Computed values

According to DFT-r2SCAN, an O atom (bonded to 4 In; 3.04 Å from the defect) at an O vacancy (charge +2; the missing O was bonded to 3 In; nearest metals In at 2.3 Å, In at 2.3 Å, In at 2.5 Å, In at 3.1 Å and In at 3.2 Å) in amorphous In-Ga-Zn oxide (In:Ga:Zn = 10:1:1) (remark: not checked against measurements; a learned potential made the glass; without the cell's charged background, about 0.2 eV higher per unit of positive charge; with the core hole its sign may differ) has an initial-state O 1s core-level binding energy shift relative to the O average in the defect-free film of -0.04 eV and an O 1s binding energy shift in the initial-state approximation, relative to the same atom without the defect of 0.21 eV.
At the DFT-r2SCAN level, an O atom (bonded to 1 In and 2 Ga; 3.79 Å from the defect) at interstitial H (charge +1; as a hydroxyl; nearest metals Zn at 2.3 Å, In at 2.5 Å, Zn at 2.8 Å, In at 2.9 Å and Zn at 3.1 Å) in amorphous InGaZnO4 (cooled at 270 K/ps) (remark: not checked against measurements; a learned potential made the glass; without the cell's charged background, about 0.2 eV higher per unit of positive charge; with the core hole its sign may differ) shows an initial-state O 1s core-level binding energy shift relative to the O average in the defect-free film of 0.24 eV and an O 1s binding energy shift in the initial-state approximation, relative to the same atom without the defect of 0.00 eV.
At the DFT-r2SCAN level, an O atom (bonded to 3 In and 1 Zn; 3.00 Å from the defect) at interstitial H (charge +1; as a hydroxyl; nearest metals Zn at 2.3 Å, In at 2.6 Å, In at 2.6 Å, Zn at 2.6 Å and In at 2.9 Å) in non-crystalline In-Zn oxide of metal composition In:Zn = 2:1 (remark: not checked against measurements; a learned potential made the glass; without the cell's charged background, about 0.2 eV higher per unit of positive charge; with the core hole its sign may differ) shows an initial-state O 1s core-level binding energy shift relative to the O average in the defect-free film of 0.46 eV and an O 1s binding energy shift in the initial-state approximation, relative to the same atom without the defect of -0.14 eV.
According to DFT-r2SCAN, an O atom (bonded to 1 In, 2 Ga and 1 Zn; 3.45 Å from the defect) at an O vacancy holding one H (charge -1; as H on metal; the missing O was bonded to 1 Ga and 3 Zn; nearest metals Zn at 1.7 Å, Zn at 1.8 Å, Zn at 2.3 Å, Ga at 2.8 Å and In at 3.5 Å) in amorphous phase of In-Ga-Zn-O with 1:2:1 cation stoichiometry (remark: not checked against measurements; a learned potential made the glass; metals trap two of the electrons, and in HSE06 such forms are almost never as stable as charge +1; without the cell's charged background, about 0.2 eV higher per unit of positive charge; with the core hole its sign may differ) has an initial-state O 1s core-level binding energy shift relative to the O average in the defect-free film of -0.17 eV and an O 1s binding energy shift in the initial-state approximation, relative to the same atom without the defect of -0.29 eV.
At the DFT-r2SCAN level, an O atom (bonded to 2 In and 2 Zn; 2.42 Å from the defect) at an O vacancy (charge +2; the missing O was bonded to 4 In; nearest metals In at 1.7 Å, In at 2.1 Å, In at 2.3 Å, In at 2.5 Å and Zn at 3.2 Å) in amorphous phase of In-Ga-Zn-O with 5:1:6 cation stoichiometry (remark: not checked against measurements; a learned potential made the glass; includes a lasting rearrangement of the glass; without the cell's charged background, about 0.2 eV higher per unit of positive charge; with the core hole its sign may differ) shows an initial-state O 1s core-level binding energy shift relative to the O average in the defect-free film of 0.32 eV and an O 1s binding energy shift in the initial-state approximation, relative to the same atom without the defect of 0.20 eV.
According to DFT-r2SCAN, an O atom (neighbours Ga at 1.86 Å (which has 4 O), Zn at 2.03 Å (4 O), Zn at 2.07 Å (4 O), In at 2.30 Å (4 O); 2.62 Å from the defect) at an O vacancy (charge 0; the missing O was bonded to 1 In, 1 Ga and 2 Zn; nearest metals Ga at 1.6 Å, In at 1.7 Å, Zn at 2.4 Å, Zn at 2.5 Å and Zn at 3.5 Å) in amorphous phase of In-Ga-Zn-O with 4:1:1 cation stoichiometry (remark: not checked against measurements; a learned potential made the glass; with the core hole its sign may differ) has an initial-state O 1s core-level binding energy shift relative to the O average in the defect-free film of 0.43 eV and an O 1s binding energy shift in the initial-state approximation, relative to the same atom without the defect of 0.70 eV.
According to DFT-r2SCAN, an O atom (bonded to 2 In and 1 Ga; 2.96 Å from the defect) at an O vacancy holding one H (charge -1; as H on metal; the missing O was bonded to 4 In; nearest metals In at 1.9 Å, In at 2.4 Å, In at 2.7 Å, In at 2.9 Å and In at 3.5 Å) in amorphous phase of In-Ga-Zn-O with 2:1:1 cation stoichiometry (remark: not checked against measurements; a learned potential made the glass; it may ionize in a larger cell; metals trap two of the electrons, and in HSE06 such forms are almost never as stable as charge +1; without the cell's charged background, about 0.2 eV higher per unit of positive charge; with the core hole its sign may differ) has an initial-state O 1s core-level binding energy shift relative to the O average in the defect-free film of 0.05 eV and an O 1s binding energy shift in the initial-state approximation, relative to the same atom without the defect of 0.06 eV.
At the DFT-r2SCAN level, an O atom (bonded to 2 Ga and 1 Zn; 3.68 Å from the defect) at an O vacancy holding two H (charge 0; as two H on metals; the missing O was bonded to 4 In; nearest metals In at 2.1 Å, In at 2.2 Å, In at 2.6 Å, In at 2.6 Å and In at 3.3 Å) in amorphous phase of In-Ga-Zn-O with 4:2:3 cation stoichiometry (remark: not checked against measurements; a learned potential made the glass; with the core hole its sign may differ) shows an initial-state O 1s core-level binding energy shift relative to the O average in the defect-free film of 0.38 eV and an O 1s binding energy shift in the initial-state approximation, relative to the same atom without the defect of 0.12 eV.
At the DFT-r2SCAN level, an O atom (bonded to 2 In and 2 Ga; to 1 In, 2 Ga and 1 Zn without the defect; 3.84 Å from the defect) at interstitial H (charge -1; as a hydroxyl; nearest metals Ga at 2.3 Å, In at 2.4 Å, In at 2.6 Å, Zn at 2.7 Å and In at 2.9 Å) in amorphous phase of In-Ga-Zn-O with 2:1:2 cation stoichiometry (remark: not checked against measurements; a learned potential made the glass; metals trap two of the electrons, and in HSE06 such forms are almost never as stable as charge +1; without the cell's charged background, about 0.2 eV higher per unit of positive charge; with the core hole its sign may differ) shows an initial-state O 1s core-level binding energy shift relative to the O average in the defect-free film of 0.51 eV and an O 1s binding energy shift in the initial-state approximation, relative to the same atom without the defect of 0.04 eV.
According to DFT-r2SCAN, an O atom (bonded to 4 In; 3.07 Å from the defect) at interstitial H (charge +1; as a hydroxyl; nearest metals In at 2.6 Å, In at 2.6 Å, In at 2.6 Å, In at 3.1 Å and In at 3.5 Å) in In<sub>2</sub>O<sub>3</sub> with an amorphous structure (remark: not checked against measurements; a learned potential made the glass; without the cell's charged background, about 0.2 eV higher per unit of positive charge; with the core hole its sign may differ) has an initial-state O 1s core-level binding energy shift relative to the O average in the defect-free film of 0.31 eV and an O 1s binding energy shift in the initial-state approximation, relative to the same atom without the defect of 0.06 eV.
At the DFT-r2SCAN level, an O atom (bonded to 2 In and 2 Zn; 1.81 Å from the defect) at interstitial H (charge +1; as a hydroxyl; nearest metals Zn at 2.3 Å, In at 2.3 Å, Zn at 2.4 Å, Ga at 2.7 Å and Zn at 3.0 Å) in amorphous phase of In-Ga-Zn-O with 2:1:3 cation stoichiometry (remark: not checked against measurements; a learned potential made the glass; without the cell's charged background, about 0.2 eV higher per unit of positive charge; with the core hole its sign may differ) shows an initial-state O 1s core-level binding energy shift relative to the O average in the defect-free film of 0.01 eV and an O 1s binding energy shift in the initial-state approximation, relative to the same atom without the defect of 0.30 eV.
According to DFT-r2SCAN, an O atom (bonded to 4 Zn; 2.60 Å from the defect) at interstitial H (charge -1; as H on metal; nearest metals Ga at 1.6 Å, Zn at 2.0 Å, Zn at 2.8 Å, Zn at 2.9 Å and Zn at 3.1 Å) in non-crystalline Ga-Zn oxide of metal composition Ga:Zn = 1:5 (remark: not checked against measurements; a learned potential made the glass; usually not the lowest form at this charge; includes a lasting rearrangement of the glass; without the cell's charged background, about 0.2 eV higher per unit of positive charge; with the core hole its sign may differ) has an initial-state O 1s core-level binding energy shift relative to the O average in the defect-free film of -0.19 eV and an O 1s binding energy shift in the initial-state approximation, relative to the same atom without the defect of -0.05 eV.